Calculated properties

## InGaZnO4 (amorphous, low density, 4.75 g/cm³), Zn atom (bonded to 4 O; 3.34 Å from the defect) at an O vacancy (charge +2; the missing O was bonded to 1 In, 1 Ga and 1 Zn; nearest metals Zn at 2.0 Å, In at 2.3 Å, Ga at 2.9 Å, Zn at 3.2 Å and Ga at 3.3 Å)
LAK on r2SCAN geometries results
remark: such values missed their lab check; a learned potential made the glass
⁶⁷Zn NQCC (C_Q): 23.8 MHz